First-principles data

formula & space group & theory & alloy formation enthalpy from the Pm$\bar{3}$m parent compounds AgTaO$_3$ and AgNbO$_3$ [meV atom⁻¹] \\
\hline
NbTaAg$_2$O$_6$ & P4/mmm & PBEsol & 0.331 \\